DFT results

At the DFT (PBEsol) level, cubic Ge (Fd-3m) (hydrostatic tensile loading) (remark: not checked against measurements) shows a theoretical isotropic tensile strength σ_th (first peak in true stress) of 10.4 GPa and a nominal mean linear strain at the stress peak of 16 %.

At the r2SCAN meta-GGA level, InP (F-43m) (in hydrostatic tension) (remark: not checked against measurements) shows a theoretical isotropic tensile strength σ_th (first peak in true stress) of 10.4 GPa, a nominal mean linear strain at the stress peak of 14 % and a normalised ideal triaxial strength σ_max/(3B) of 0.051.